First-principles data

Compound, Symmetry, Method, Remark, Density of states within about 0.2 eV of the Fermi level [states/eV per atom]
PtAg3, Pm-3m, HSE06, doubtful, 0.248